Calculated properties

Calculations on a 2D sheet of GeBiSbSe4 with DFT (LDA) (remark: doubtful) yield an E_vac − E_VBM of 5.09 eV.